compound & symmetry & case & functional & Cr–Sb nearest-neighbour bond length for charge -2 [Å] & Cr off-site displacement, q = -2 [Å] \\
\hline
AlSb & F-43m & Cr on Al's site & r²SCAN+rVV10 & 2.65 & 0.06 \\